According to DFT-r2SCAN, the hydrogen–barium complex (H_i–Ba_Hf) in m-hafnium(IV) oxide (q = -1) has a Bader charge of O (one atom 1.4 Å from the defect's centre) of -1.34 e, a Bader charge of O (one atom 2.1 Å from the defect's centre) of -1.33 e, a Bader charge of O (one atom 2.3 Å from the defect's centre) of -1.29 e, a Bader charge of O (one atom 2.4 Å from the defect's centre) of -1.35 e, a Bader charge of O (one atom 2.5 Å from the defect's centre) of -1.32 e and a Bader charge of Hf (one atom 2.6 Å from the defect's centre) of 2.62 e.

At the r2SCAN on r2SCAN+rVV10 geometries level, a surface O atom (bonded to H and 3 Y; 0.5 Å below the adsorbate-free surface's top heavy atom) beside reacted acetic acid (split into C2H3O2 (on Y) and H (on O)) on fluorinated bixbyite Y2O3(111) slab with 3.1 bridge-site F atoms per nm² of surface (adsorbed at an areal density of 0.52/nm²) (remark: other products may be lower) shows a Bader charge of O (ground state) of -1.41 e and a Bader charge of O (with the core hole, counting its charge) of -1.01 e.

At the DFT-r2SCAN level, the hydrogen–zirconium complex (H_i–Zr_La) in hexagonal lanthanum sesquioxide (P-3m1, No. 164) (+2 charge state, on the oxygen site with 4 lanthanum neighbors between 2.37 and 2.45 Å) shows a Bader charge of O (one atom 0.5 Å from the defect's centre) of -1.37 e, a Bader charge of O (one atom 2.4 Å from the defect's centre) of -1.43 e, a Bader charge of O (one atom 2.7 Å from the defect's centre) of -1.36 e, a Bader charge of O (one atom 2.8 Å from the defect's centre) of -1.35 e, a Bader charge of La (one atom 2.8 Å from the defect's centre) of 2.09 e and a Bader charge of O (one atom 3.1 Å from the defect's centre) of -1.41 e.

According to r2SCAN on r2SCAN+rVV10 geometries, a surface O atom (bonded to 3 Al; 3.2 Å below the adsorbate-free surface's top heavy atom) beside reacted EtOH (split into C2H5O (on Al) and H (on O)) on bare, unpassivated amorphous Al2O3 (adsorbed at an areal density of 0.90/nm²) (remark: one small patch, and a learned potential made the glass; other products may be lower) has a Bader charge of O (ground state) of -1.68 e and a Bader charge of O (with the core hole, counting its charge) of -0.97 e.

At the r2SCAN on r2SCAN+rVV10 geometries level, a surface O atom (bonded to H and Zr, and to P of the adsorbate; 0.5 Å above the adsorbate-free surface's top heavy atom) beside reacted PCl3 (split into ClP (on O) and 2 × Cl (on Zr)) on hydroxylated monoclinic ZrO2(-111), with 4.5 bridging OH per nm² (coverage 0.75 per nm²) (remark: other products may be lower) shows a Bader charge of O (ground state) of -1.39 e and a Bader charge of O (with the core hole, counting its charge) of -0.85 e.

At the r2SCAN on r2SCAN+rVV10 geometries level, an O atom (in C4H13N2O3Si; bonded to 2 O) of the adsorbed product of the step O-SiH(NMe2)2* + O3 → O-Si(NMe2)2(OOOH)* (earlier: SiH(NMe2)3 binds at O-H and loses NMe2 as HNMe2) on low-cristobalite SiO2 (101) facet terminated by single silanols at 4.9/nm² (adsorbed at an areal density of 0.61/nm²) (remark: the product may have lower forms; less sure, as electrons probably drifted into a level that the hole pulls down) shows a Bader charge of O (with the core hole, counting its charge) of 0.02 e and an adsorbate's gain of Bader electrons with the core hole (which overstates the charge transfer) of 0.13.

At the DFT-r2SCAN level, the phosphorus–lanthanum complex (P_Si–La_Hf) in zircon-type hafnium(IV) silicate (q = -2) shows a Bader charge of O (mean over 2 atoms 3.1 Å from the defect's centre) of -1.50 e, a Bader charge of Si (one atom 3.1 Å from the defect's centre) of 3.13 e, a Bader charge of O (one atom 3.2 Å from the defect's centre) of -1.50 e, a Bader charge of O (one atom 3.7 Å from the defect's centre) of -1.50 e, a Bader charge of Hf (one atom 3.7 Å from the defect's centre) of 2.72 e and a Bader charge of O (one atom 3.9 Å from the defect's centre) of -1.46 e.

According to DFT-r2SCAN, the vacancy–tantalum complex (V_O–Ta_Hf) in HfZrO4 (hafnium zirconate) (Pc, No. 7) (ferroelectric orthorhombic phase with alternating (001) planes of Hf and Zr, q = -3, at the O site neighboring 2 Zr at 2.04–2.16 Å and 1 Hf at 2.13 Å) has a Bader charge of O (one atom 2.2 Å from the defect's centre) of -1.35 e, a Bader charge of Zr (one atom 2.3 Å from the defect's centre) of 2.04 e, a Bader charge of O (mean over 3 atoms 2.4 Å from the defect's centre) of -1.34 e, a Bader charge of Zr (one atom 2.5 Å from the defect's centre) of 2.21 e, a Bader charge of O (one atom 2.5 Å from the defect's centre) of -1.31 e and a Bader charge of Hf (one atom 3.0 Å from the defect's centre) of 2.49 e.

At the DFT-r2SCAN level, oxygen-site selenium (Se_O) in beta-gallium sesquioxide (C2/m, No. 12) (+2 charge state, on the oxygen site with 3 gallium neighbors between 1.84 and 1.94 Å) shows a Bader charge of O (one atom 1.9 Å from the defect's centre) of -1.11 e, a Bader charge of Ga (one atom 2.4 Å from the defect's centre, the lower in value of 2 sorts there) of 1.79 e, a Bader charge of Ga (one atom 2.4 Å from the defect's centre, the higher in value of 2 sorts there) of 1.89 e, a Bader charge of Ga (one atom 2.7 Å from the defect's centre) of 1.92 e, a Bader charge of O (one atom 2.8 Å from the defect's centre) of -1.29 e and a Bader charge of O (mean over 2 atoms 2.9 Å from the defect's centre) of -1.29 e.

According to r2SCAN on r2SCAN+rVV10 geometries, a surface O atom (bonded to 2 Zn, and to Sn of the adsorbate; 0.2 Å above the adsorbate-free surface's top heavy atom) beside the adsorbed product of the step O-Sn(OMe)3* + H2O → O-Sn(OH)(OMe)2* + MeOH (earlier: Sn(OMe)4 monomer binds at O-H and loses OMe as MeOH) on hydroxylated wurtzite ZnO(0001) (5.6 bridging OH/nm²) (adsorbed at an areal density of 0.92/nm²) (remark: the slab has an unscreened polarization field; the product may have lower forms) has a Bader charge of O (ground state) of -1.25 e and a Bader charge of O (with the core hole, counting its charge) of -0.78 e.

At the r2SCAN on r2SCAN+rVV10 geometries level, an O atom (bonded to H and O, and to Cu of the surface) of intact adsorbed HO2 on uncovered (111) face of copper (adsorbed at an areal density of 1.14/nm²) (remark: at best metastable, as a reacted form is lower) shows a Bader charge of O (ground state) of -0.71 e, a Bader charge of O (with the core hole, counting its charge) of -0.60 e and an adsorbate's gain of Bader electrons with the core hole (which overstates the charge transfer) of 0.81.

According to DFT-r2SCAN, the hafnium–aluminum complex (Hf_In–Al_In) in bixbyite diindium trioxide (net charge +1, on 6-fold In (In–O distance 2.18 Å) and 6-fold In (In–O distances 2.13 to 2.23 Å) sites) has a Bader charge of O (one atom 3.0 Å from the defect's centre, the lower in value of 2 sorts there) of -1.38 e, a Bader charge of O (one atom 3.0 Å from the defect's centre, the higher in value of 2 sorts there) of -1.32 e, a Bader charge of O (one atom 3.6 Å from the defect's centre) of -1.28 e, a Bader charge of O (mean over 2 atoms 3.7 Å from the defect's centre) of -1.29 e, a Bader charge of In (one atom 3.8 Å from the defect's centre) of 1.92 e and a Bader charge of O (one atom 3.8 Å from the defect's centre, the lower in value of 2 sorts there) of -1.38 e.